Simulation summary

Ru0.767Co0.233Ga [Pm-3m], random substitutional alloy by r2SCAN -> mean separation between nearest-neighbor cobalt and gallium atoms 2.56 angstrom, mean separation between nearest-neighbor ruthenium and gallium atoms 2.58 angstrom
BaSn0.5Zr0.5(PO4)2 [C2/m], random alloy by r2SCAN -> mean separation between nearest-neighbor tin and oxygen atoms 2.04 angstrom, mean separation between nearest-neighbor zirconium and oxygen atoms 2.08 angstrom
Hf2Si0.75Ga0.25 [I4/mcm], random alloy by r2SCAN -> mean separation between nearest-neighbor hafnium and silicon atoms 2.80 angstrom, mean separation between nearest-neighbor hafnium and gallium atoms 2.82 angstrom, mean separation between nearest-neighbor silicon atoms 2.59 angstrom, mean separation between nearest-neighbor silicon and gallium atoms 2.60 angstrom, mean separation between nearest-neighbor gallium atoms 2.61 angstrom
LuAg2Au2 [I4/m], random alloy by r2SCAN -> mean separation between nearest-neighbor lutetium and silver atoms 3.01 angstrom, mean separation between nearest-neighbor lutetium and gold atoms 2.95 angstrom, mean separation between nearest-neighbor silver atoms 2.95 angstrom, mean separation between nearest-neighbor silver and gold atoms 2.96 angstrom, mean separation between nearest-neighbor gold atoms 3.01 angstrom
Zr0.75Y0.25B2 [P6/mmm], random substitutional alloy by r2SCAN -> mean separation between nearest-neighbor yttrium and boron atoms 2.61 angstrom, mean separation between nearest-neighbor zirconium and boron atoms 2.58 angstrom
RuSi0.5Hf0.5 [Pm-3m], random alloy by r2SCAN -> mean separation between nearest-neighbor ruthenium and silicon atoms 2.63 angstrom, mean separation between nearest-neighbor ruthenium and hafnium atoms 2.71 angstrom
Mo3Ge0.75Ga0.25 [Pm-3n], random substitutional alloy by r2SCAN -> mean separation between nearest-neighbor molybdenum and germanium atoms 2.76 angstrom, mean separation between nearest-neighbor molybdenum and gallium atoms 2.76 angstrom
Fe0.75In0.25PO4 [Cmcm], random alloy by r2SCAN+U -> mean separation between nearest-neighbor iron and oxygen atoms 2.05 angstrom, mean separation between nearest-neighbor indium and oxygen atoms 2.15 angstrom
LaBi0.5Te0.5 [Fm-3m], random substitutional alloy by r2SCAN+rVV10 -> mean separation between nearest-neighbor lanthanum and tellurium atoms 3.27 angstrom, mean separation between nearest-neighbor lanthanum and bismuth atoms 3.27 angstrom
Ca0.267Sc0.733S [Fm-3m], random substitutional alloy by r2SCAN -> mean separation between nearest-neighbor scandium and sulfur atoms 2.64 angstrom, mean separation between nearest-neighbor calcium and sulfur atoms 2.73 angstrom
Sn0.05Zr0.95O2 [P2_1/c], random substitutional alloy by r2SCAN -> mean separation between nearest-neighbor zirconium and oxygen atoms 2.16 angstrom, mean separation between nearest-neighbor tin and oxygen atoms 2.15 angstrom
Y2Mo0.5Ti1.5O7 [Fd-3m], random substitutional alloy by r2SCAN+U -> mean separation between nearest-neighbor molybdenum and oxygen atoms 2.03 angstrom, mean separation between nearest-neighbor titanium and oxygen atoms 1.96 angstrom
Gd1.75La0.25Sn2O7 [Fd-3m], random alloy by r2SCAN -> mean separation between nearest-neighbor gadolinium and oxygen atoms 2.47 angstrom, mean separation between nearest-neighbor lanthanum and oxygen atoms 2.53 angstrom
Cu3Sb0.25Fe0.75S4 [I-42m], random substitutional alloy by r2SCAN -> mean separation between nearest-neighbor antimony and sulfur atoms 2.42 angstrom, mean separation between nearest-neighbor iron and sulfur atoms 2.24 angstrom
Pb0.257Ba0.743Te [Fm-3m], random alloy by r2SCAN+rVV10 -> mean separation between nearest-neighbor lead and tellurium atoms 3.36 angstrom, mean separation between nearest-neighbor barium and tellurium atoms 3.48 angstrom
Si0.778Ge2.222N4 [P6_3/m], random substitutional alloy by r2SCAN -> mean separation between nearest-neighbor germanium and nitrogen atoms 1.83 angstrom, mean separation between nearest-neighbor silicon and nitrogen atoms 1.74 angstrom
Ta2.625Ru0.375N5 [Cmcm], random alloy by r2SCAN -> mean separation between nearest-neighbor tantalum and nitrogen atoms 2.09 angstrom, mean separation between nearest-neighbor ruthenium and nitrogen atoms 2.07 angstrom
Mg0.125Ni0.875TiO3 [R-3], random substitutional alloy by r2SCAN+U -> mean separation between nearest-neighbor nickel and oxygen atoms 2.08 angstrom, mean separation between nearest-neighbor magnesium and oxygen atoms 2.09 angstrom
BaZr0.905Ti0.095O3 [Pm-3m], random alloy by r2SCAN -> mean separation between nearest-neighbor zirconium and oxygen atoms 2.10 angstrom, mean separation between nearest-neighbor titanium and oxygen atoms 2.01 angstrom
Mg0.622Pb0.378Se [Fm-3m], random substitutional alloy by r2SCAN+rVV10 -> mean separation between nearest-neighbor lead and selenium atoms 3.00 angstrom, mean separation between nearest-neighbor magnesium and selenium atoms 2.81 angstrom
Sr0.1Ca0.9MoO4 [I4_1/a], random substitutional alloy by r2SCAN -> mean separation between nearest-neighbor calcium and oxygen atoms 2.46 angstrom, mean separation between nearest-neighbor strontium and oxygen atoms 2.54 angstrom
Ti0.881Sn0.119O2 [P4_2/mnm], random substitutional alloy by r2SCAN -> mean separation between nearest-neighbor tin and oxygen atoms 2.04 angstrom, mean separation between nearest-neighbor titanium and oxygen atoms 1.97 angstrom
Gd0.125Y0.875AlO3 [Pnma], random alloy by r2SCAN -> mean separation between nearest-neighbor gadolinium and oxygen atoms 2.43 angstrom, mean separation between nearest-neighbor yttrium and oxygen atoms 2.41 angstrom
Au0.75Cu1.25O [Pn-3m], random substitutional alloy by r2SCAN -> mean separation between nearest-neighbor copper and oxygen atoms 1.85 angstrom, mean separation between nearest-neighbor gold and oxygen atoms 2.05 angstrom